Calculated properties

We ran PBEsol on CdMnSe2 in R-3m and found that its ΔH_f is -0.36 eV per atom. We ran PBEsol on tetragonal SrZnNF in P4/nmm, #129 and found that its effective mass of electrons is 0.28 m0.